O vacancy in amorphous In–Ga–Zn–O with a cation ratio In:Ga:Zn of 3:1:2, 168-atom sample no. 3 by HSE06 (relaxed in HSE06) + transition-state theory with r2SCAN prefactors (remark: a learned potential made the glass; not checked against measurements; corrected for the glass's own relaxation) -> log₁₀(D₀ / cm² s⁻¹) for charge state +2, 100–400 °C -1.3
zinc-blende Si0.5Ge0.5, Ag replacing Si, an ordered alloy, charge 0, spin 1/2, about Cs symmetry, nucleus: Ge with 3 Si at 2.38 to 2.40 Å and 1 Ag at 2.54 Å, with the most spin, mean of 2 alike by DD-PBE0 on HSE06 geometries (remark: not the lowest state that a search found; not HSE06's ground state; may be spin-contaminated; sensitive to the k-mesh; rough, as it's sensitive to the k-mesh; the isotropic part lacks core polarization) -> isotropic hyperfine coupling A_iso of the ⁷³Ge nucleus -35.8 MHz, anisotropic ⁷³Ge hyperfine coupling constant b (A∥ = a + 2b) -11.1 MHz